Computed values

Formula  Case  Theory  Remark  Result
gas-phase dissociation SbEt2⁻ → SbEt + C2H5⁻  -  ωB97M-V//ωB97X-D3(BJ)  not checked against measurements  ΔE of dissociation at 0 K 3.35 eV
amorphous In-Ga-Zn oxide (In:Ga:Zn = 2:1:1)  Ga atom (bonded to 4 O; 3.48 Å from the defect) (the lower in coupling of 2 such) at interstitial H (charge +1; as a hydroxyl; nearest metals Zn at 2.3 Å, Zn at 2.3 Å, In at 2.6 Å, Ga at 2.8 Å and In at 3.0 Å)  LAK on r2SCAN geometries  such values missed their lab check; a learned potential made the glass; the sign means little, as η is near 1  ⁷¹Ga quadrupolar coupling constant C_Q -17.7 MHz